We ran r2SCAN on substitutional Ga paired with substitutional B (Ga$_\text{Si}$–B$_\text{Si}$) in Si (charge 0, C3v symmetry, atom: the defect's B, with 3 Si and 1 Ga as neighbours) (remark: the structure may be metastable in r2SCAN; the ground state's spin is unsure; the structure changed as it relaxed; a nearby empty level may soften the modes too much) and found that its largest eigenvalue of the on-site force-constant matrix (all other atoms held fixed) is 14.6 eV/Å², its on-site force constant along the intermediate principal axis (all other atoms fixed) is 13.3 eV/Å² and its on-site IFC (softest axis, other atoms fixed) is 5.62 eV/Å². We ran rev-vdW-DF2//r2SCAN+rVV10 on the reaction [C6H5N]H* + HfCl4 → [C6H5N]HfCl3* + HCl at a full inhibitor layer of aniline (bound by aniline + OH* → C6H6N* + H2O; 2.3 per nm²) on monoclinic ZrO$_2$(-111), hydroxylated (4.5 bridging OH per nm²) (simulation cell cross-section 1.33 nm²) (remark: not checked against measurements) and found that its ΔE$_r$ for non-interacting reactants going to non-interacting products is -0.63 eV. We ran transition-state theory on r2SCAN+rVV10 on the reaction Ru(tmm)(CO)3 → Ru(tmm)(CO)2* + CO (Ru(tmm)(CO)3 = tricarbonyl(trimethylenemethane)ruthenium) at a full inhibitor layer of trimethoxy(propyl)silane (bound by Si(nPr)(OMe)3 + H* → SiC5H13O2* + CH4O; 2.8 per nm²) on amorphous SiO$_2$ with 4.1 OH/nm² (1.45 nm² periodic slab, gas held at 10 Pa) (remark: not checked against measurements; a structure isn't fully relaxed; from a constrained structure, not a true saddle; one patch of a glass that a learned potential made; the final products' energy is unknown; the slab has a lower form; with estimated vibrations) and found that its base-10 logarithm of the per-site net rate in s⁻¹ at 150 °C, assuming no competing reactions is -74.3, its base-10 logarithm of the per-site net rate in s⁻¹ at 250 °C, assuming no competing reactions is -60.5 and its base-10 logarithm of the per-site net rate in s⁻¹ at 350 °C, assuming no competing reactions is -51.0. We ran transition-state theory on HSE06-D3(BJ)//r2SCAN+rVV10 on the reaction Mo(C6H6)* + H2 → MoH(C6H6·H)* on amorphous Si3N4 with 4.3 NH2 and 4.3 NH per nm², carrying the product of Mo(C6H6)2 → Mo(C6H6)* + C6H6 (1.16 nm² cell, gas at 10 Pa) (remark: not checked against measurements; a lower path may exist; its edge-sharing tetrahedra may be unusually reactive; its electronic state is in doubt; one patch of a glass that a learned potential made; the precursor's own reaction is doubtful; the slab has a lower form; with estimated vibrations) and found that its log10 of the rate constant of the reverse reaction in s⁻¹ at 250 °C is 7.3. When an O atom (neighbours Ga at 1.87 Å (which has 4 O), Zn at 2.01 Å (4 O), Zn at 2.03 Å (5 O), Zn at 2.36 Å (4 O); 2.66 Å from the defect) at interstitial H (charge 0; as H on metal; nearest metals Zn at 1.6 Å, Zn at 1.7 Å, Ga at 2.6 Å, Zn at 2.7 Å and Zn at 2.9 Å) in a-GaZnO (Ga:Zn = 1:2) is calculated with HSE06 on r2SCAN geometries (remark: a learned potential made the glass; the structure isn't a minimum in HSE06; this form is never the stable one in HSE06), the integrated s spin density within the atom's PAW sphere is 0.003 electrons and the l = 1 projected spin population in the atom's PAW augmentation sphere is 0.081 electrons. When a neutral Y atom interacting with a neutral Pb atom in vacuum (energies in the center-of-mass system, collision at zero impact parameter, lowest state found) is calculated with scalar-relativistic ωB97M-V (remark: not checked against measurements; lacks spin-orbit coupling, which matters here), the minimum approach distance at an energy of 1 eV is 2.248 Å, the minimum approach distance at an energy of 3 eV is 2.098 Å, the minimum approach distance at an energy of 10 eV is 1.853 Å, the minimum approach distance at an energy of 30 eV is 1.581 Å and the minimum approach distance at an energy of 100 eV is 1.262 Å. When an O atom (bonded to 2 In and 1 Zn; 3.82 Å from the defect) at interstitial H (charge +1; as a hydroxyl; nearest metals Zn at 2.3 Å, In at 2.5 Å, Zn at 2.6 Å, In at 2.7 Å and Zn at 3.2 Å) in amorphous In-Ga-Zn oxide (In:Ga:Zn = 1:1:2) is calculated with r2SCAN (remark: not checked against measurements; a learned potential made the glass; without the cell's charged background, about 0.2 eV higher per unit of positive charge; with the core hole its sign may differ), the initial-state contribution to the O 1s binding energy shift from the average over O atoms in the defect-free film is -0.76 eV and the defect-induced initial-state shift in the O 1s binding energy of the same atom is -0.28 eV. When a neutral Ni atom interacting with a neutral As atom in vacuum (lowest unrestricted SCF solution located) is calculated with scalar-relativistic r2SCAN, the expectation value of the S² operator with the atoms 2 Å apart is 3.76. We ran HISS on amorphous indium gallium zinc oxide (In:Ga:Zn = 1:3:2 in atomic ratio) with interstitial hydrogen (168-atom cell, configuration 6) (remark: a learned potential made the glass; not checked against measurements) and found that its +1/-1 charge-state transition level measured downward from the CBM (each charge at its preferred site, non-hydride configurations excluded at -1) is -0.15 eV and its (+1/-1) charge transition level below the conduction band minimum, between the most stable site of each charge state is 0.03 eV. When the reaction Ga* + TiF4(g) → [1 Ti in Ga's place, with 1 F adsorbed]* + GaF3(g) at a top Ga atom (originally bonded to 3 O) on Ga$_2$O$_3$(010) (β phase, bare surface) (1.37 nm^2 surface supercell) is calculated with HSE06-D3(BJ)//r2SCAN+rVV10 (remark: not checked against measurements; the surface is metastable, as it has a lower form), the ΔE$_{rxn}$ of the conversion is -0.07 eV. When Ta$_2$Te$_3$ (C2/m) (crystal structure from r²SCAN, cell edges b, c, a in order of increasing length) is calculated with LAK (remark: without dispersion, so weakly bound layers or chains may lie too far apart), the resistivity × mean free path (constant MFP, based on direction-averaged conductivity) is 59.1 ×10⁻¹⁶ Ω m². When an In atom (bonded to 5 O; 2.29 Å from the defect) at an O vacancy (charge +2; the missing O was bonded to 1 In and 2 Ga; nearest metals Ga at 2.1 Å, In at 2.3 Å, Ga at 2.8 Å, In at 3.4 Å and Ga at 3.4 Å) in a-InGaO (In:Ga = 3:1) is calculated with r2SCAN (remark: not checked against measurements; a learned potential made the glass; includes a lasting rearrangement of the glass; without the cell's charged background, about 0.2 eV higher per unit of positive charge; with the core hole its sign may differ), the initial-state contribution to the In 1s binding energy shift from the average over In atoms in the defect-free film is 0.07 eV and the defect-induced initial-state shift in the In 1s binding energy of the same atom is 0.33 eV. We ran r2SCAN on O$_2$ as a molecular interstitial in an amorphous In$_2$O$_3$ matrix (charge -1, as a superoxide ion, with O bonded to no metal, and O bonded to In at 2.27 Å, In at 2.46 Å) (remark: a learned potential made the glass; in a larger cell the conduction band may take its electrons) and found that its length of the O-O bond is 1.330 Å, its largest harmonic vibrational wavenumber with only the defect atoms free to move is 1160 1/cm and its average Bader charge of those O atoms is -0.40 e. When an O atom (bonded to 2 In and 1 Ga; 3.37 Å from the defect) at interstitial H (charge +1; as a hydroxyl; nearest metals Ga at 2.4 Å, Ga at 2.6 Å, In at 2.7 Å, In at 2.8 Å and Ga at 2.9 Å) in amorphous InGaZnO$_4$ quenched at 270 K/ps is calculated with LAK on r2SCAN geometries (remark: such values missed their lab check; a learned potential made the glass), the C_Q (e²qQ/h) of ¹⁷O is 2.71 MHz. When interstitial H at the asymmetric 70° grain boundary (10 -6 -4 1)/(8 -6 -2 -9) in hcp Ru (site ranked 3 of 112 from the most stable by a learned potential, 0.99 solute atoms per nm²) is calculated with r2SCAN + Landauer transport (remark: this method missed its lab check on pure metals' clean boundaries), the change in specific resistance relative to the clean grain boundary is -0.011 fΩ m², the resistance–area product (RA) is 0.748 fΩ m², the mean electron reflection probability for incidence from the (10 -6 -4 1) grain is 51.2 %, the mean electron reflection probability for incidence from the (8 -6 -2 -9) grain is 57.1 % and the Landauer conductance per unit cross-sectional area is 0.7234 ×10¹⁵ S/m². We ran r2SCAN on Mg substituting for Ti at the (011) twin boundary in C54 TiSi2 (substituting on the most compressed Ti site, one solute atom per 1.13 nm², with a the shortest axis and c the longest) (remark: not checked against measurements) and found that its energy of the segregated solute minus that of the solute on a substitutional site in bulk TiSi$_2$ is 0.11 eV. We ran ωB97M-V/SMD//B3LYP-D4 with 12 explicit outer waters on [VO$_2$(H$_2$PO$_4$)(OH)]⁻ in aqueous solution (tetrahedral, singlet, ligand bound by 1 phosphoryl O, protonated at phosphoryl O ×2; ligand, in any protonation state: phosphate) and found that its total outer-water charge (IAO) is -0.11 e. We ran PBEsol on polar orthorhombic (Pca21) ZrO2 with Lu on 12.5% of the cation sites and Nb on 12.5% of the cation sites (stress-free, one quasi-random Zr24Lu4Nb4O64 cell) and found that its direction-averaged clamped-strain static permittivity is 27.8, its static k value along the long a-axis at fixed strain is 23.9, its static dielectric tensor component ε$_{22}$ at constant strain is 30.7 and its clamped static relative permittivity along the polar axis c is 28.7. We ran r2SCAN on LaCo$_2$B$_2$ (I4/mmm) (at the r2SCAN equilibrium geometry) and found that its G/A (ballistic) across (001) is 0.574 ×10¹⁵ S/m², its G/A (ballistic) across (100) is 0.465 ×10¹⁵ S/m², its G/A (ballistic) across (110) is 0.483 ×10¹⁵ S/m², its G/A (ballistic) across (101) is 0.478 ×10¹⁵ S/m² and its G/A (ballistic) across (111) is 0.493 ×10¹⁵ S/m². When the gas-phase EI fragmentation pathway AuCl(NH$_3$) + e⁻ → Au(NH$_3$) + Cl⁺ + 2e⁻ is calculated with r2SCAN-D4//ωB97X-D3(BJ) (remark: not checked against measurements), the thermodynamic energy threshold E$_{thr}$ at 0 K is 17.44 eV. When Sn migration by the vacancy mechanism in RuAl (Pm-3m) (on Al's site, paired with a vacancy of Al, rich limits set by the pure elements or spontaneous vacancies, ignoring other compounds) is calculated with optB86b-vdW on r2SCAN geometries (remark: the same calculation in r2SCAN missed its lab check; a structure wasn't relaxed in its final electronic state; the vacancy wasn't relaxed in its final electronic state; diffusion in real samples may be far faster), the diffusion activation energy at the equilibrium vacancy concentration under Ru-rich conditions is 5.27 eV and the diffusion activation energy at the equilibrium vacancy concentration under Al-rich conditions is 6.52 eV. We ran RPBE on rescaled rev-vdW-DF2 geometries on Ga substituting for one Co atom at a depth of 3.0 Å in Co/Si-terminated CoSi(100) (remark: the same calculation in rev-vdW-DF2 missed its lab check on pure metals; metastable, as a structure with a displaced host atom lies lower) and found that its energy change on moving the impurity to this site from an equivalent site 4.3 Å below the surface is -0.44 eV. We ran r2SCAN+rVV10 on tetragonal (P42/nmc) Hf$_{0.5}$Zr$_{0.5}$O$_2$ co-doped with Y on 12.5% and Ce on 6.25% of the cation sites, with compensating vacancies on 3.12% of the O sites (zero external stress, random alloy modelled by one Hf$_{13}$Zr$_{13}$Y$_4$Ce$_2$O$_{62}$ SQS) (remark: this method missed its lab check; the polar phase is strongly distorted; a more distorted form of the stress-free polar phase is lower; the tetragonal cell is distorted, and is tetragonal only on average; nearer to cubic than to tetragonal) and found that its E − E_Pca2_1 is -41.8 meV per formula unit. We ran LAK on r2SCAN geometries on an O atom (bonded to 3 In and 1 Ga; 3.92 Å from the defect) at an O vacancy holding one H (charge -1; as H on metal; the missing O was bonded to 3 In and 1 Ga; nearest metals In at 1.6 Å, In at 1.7 Å, In at 2.5 Å, In at 3.3 Å and In at 3.4 Å) in amorphous In-Ga-Zn-O (In:Ga:Zn = 4:1:1) (remark: such values missed their lab check; a learned potential made the glass; it may ionize in a larger cell; metals trap two of the electrons, and in HSE06 such forms are almost never as stable as charge +1) and found that its C_Q (e²qQ/h) of ¹⁷O is 3.54 MHz. When the gas-phase dissociative ionization e⁻ + Te(SiMe3)F → TeF⁺ + SiMe3 + 2 e⁻ is calculated with CCSD(T)//ωB97X-D3(BJ) (remark: not checked against measurements), the thermodynamic energy threshold E$_{thr}$ at 0 K is 11.93 eV. We ran LAK on r2SCAN geometries on InGaZnO4 (R3m) with W on 25% of the In sites (3.1×10²¹ cm⁻³) (crystal with Ga and Zn in separate layers, periodic array of neutral dopants, at the undoped r2SCAN lattice, no spin-orbit coupling) (remark: the same calculation in HSE06 missed its lab check; dopant states pin the Fermi level, so the carrier count is an estimate) and found that its theoretical dopant-induced band-gap change ΔE$_g$ between host-derived band edges is 0.119 eV. We ran PBEsol on a 4-atom Ag cluster on TiN(111), with a full layer of O in the places of the next N (lowest form found, unreacted with the surface) (remark: the same calculation in r2SCAN+rVV10 missed its lab check; a cluster changed between flat and heaped in this method; an idealized termination) and found that its energy per atom to break the cluster up completely into isolated adatoms on the surface is 0.71 eV, its energy to remove one atom from the cluster as an isolated adatom is 0.79 eV, its energy per atom relative to the bulk metal is 1.28 eV, its energy released per atom on forming the adsorbed cluster from free gas-phase atoms (positive if exothermic) is 1.81 eV and its dissociation energy into adsorbed 2-atom and 2-atom clusters is 2.27 eV. When Y in place of Hf at the head-to-tail 90° domain wall on (011) in polar orthorhombic (Pca21) HfO2 (a twin that exchanges b and c, by the operation (a,c,b), charge -1, defect at (0.5, 0.5, 0) of the non-polar parent's cell, one defect per 74 Å² of wall) is calculated with LDA on r2SCAN+rVV10 geometries (remark: not checked against measurements; the periodic cell distorts the wall's potential step; the wall slides freely from some places; uncorrected for its images' field, which can attract the wall), the energy of attraction between the defect and the domain wall (negative if they repel) is 0.105 eV. When interstitial Cu (Cu$_\text{i}$) in GeAsSe (Pnna) is calculated with HSE06 (remark: a lower state may be missing; a further charge may be stable; this method missed its lab check), the most positive thermodynamically stable charge state is 1 e and the minimum stable charge q$_{min}$ is -1 e. When a Ga atom (neighbours O at 1.82, 1.91 and 1.95 Å; H at 1.57 Å; nearest metal Zn at 2.97 Å; 1.57 Å from the defect) at an O vacancy holding one H (charge -1; as H on metal; the missing O was bonded to 1 In, 1 Ga and 1 Zn; nearest metals Zn at 1.8 Å, In at 1.8 Å, In at 2.8 Å, In at 2.9 Å and Ga at 3.1 Å) in amorphous In-Ga-Zn-O (In:Ga:Zn = 4:2:3) is calculated with r2SCAN ΔSCF (remark: not checked against measurements; a learned potential made the glass; metals trap two of the electrons, and in HSE06 such forms are almost never as stable as charge +1; without the cell's charged background, about 0.2 eV higher per unit of positive charge), the gallium 2p core-level binding energy minus its mean value in the film without defects is 0.07 eV. We ran ωB97M-V//ωB97X-D3(BJ) on the gas-phase dissociation Ir(iPr-amd)(CO)2⁻ → Ir(CO)2⁻ + iPr-amd (iPr-amd: N,N'-diisopropylacetamidinato) (remark: not checked against measurements) and found that its ΔE of dissociation at 0 K is 2.84 eV. We ran rev-vdW-DF2//r2SCAN+rVV10 on the etch step *Hf + *OH + HCl(g) → *Hf-Cl + H2O(g) (HCl turning OH into H2O) on hydroxylated m-HfO$_2$(-111) with 2.3 terminal OH and 2.3 μ-OH per nm² (1.31 nm^2 surface supercell) (remark: not checked against measurements; a barrierless path may exist; a better way to the gas may need less; a lower path may exist; other bonds change too) and found that its maximum energy climb along the path through desorption, from any state to a later one is 2.79 eV.